Calculated properties

Crystal  Space group  System  Functional  Remark  Layer-resolved ballistic conductance fraction (layer 7 from the top, mixed Al–Nb plane) [%]  Layer-resolved ballistic conductance fraction (layer 8 from the top, Nb plane) [%]  Layer-resolved ballistic conductance fraction (layer 9 from the top, mixed Al–Nb plane) [%]  Layer-resolved ballistic conductance fraction (layer 10 from the top, Nb plane) [%]  Layer-resolved ballistic conductance fraction (layer 11 from the top, mixed Al–Nb plane) [%]  Layer-resolved ballistic conductance fraction (layer 12 from the top, Nb plane) [%]
cubic Nb₃Al (triniobium aluminide)  Pm3̄n  free-standing (100) nanofilm (thickness 1.76 nm), 13 atomic layers, both faces Al/Nb-terminated, 300 K, current along the more conductive in-plane <100> axis, by projection on atomic spheres  DFT (r2SCAN)  magnetic here, unlike the bulk, perhaps spuriously; functionals differ widely on its moments  12.6  5.8  10.8  5.7  8.7  4.7